[mTASK] oxygen (O) (P42/mnm, #136), under an applied pressure of 3 GPa: total magnetic moment per atom = 1.00 μB per atom
[PET-MAD-S 1.6 (machine-learned potential)] ZrNbSb (I4/mmm, #139), +1% isotropic strain within the (100) plane: lowest ω_opt(Γ) (< 0 if imaginary) = 77.44 cm⁻¹
[PBEsol+D3(BJ)] antifluorite dilithium telluride (Fm-3m, #225) (remark: without LO-TO splitting): highest Γ-point phonon frequency = 335 cm⁻¹
[PET-OMAD-S (machine-learned potential)] WC-type tantalum mononitride: shear modulus (VRH average) = 200.3 GPa, Young's modulus E in the Hill approximation = 495.6 GPa, c11 = 564.3 GPa, c12 = 181.1 GPa, c13 = 160.4 GPa, c33 = 706.5 GPa; vs experimental value: TaN (hcp): Young's modulus = 575.6 GPa
[PBEsol] La4CuAu2Ge (Pmm2): mean nearest-neighbour (NN) distance of copper for a coordination number of 9 = 3.051 Å
[PBEsol] Li2Al2Te3Se (C2, #5): computed VBM–CBM gap = 2.26 eV
[HSE06] MgTiRhGa (F-43m, #216): mean atomic volume = 14.8 Å^3/atom
[PET-OMAD-S (machine-learned potential)] Mg5ZnO6 (P-6m2, #187), +2% isotropic strain within the (11-20) plane: mean atomic volume = 11.3 Å^3/atom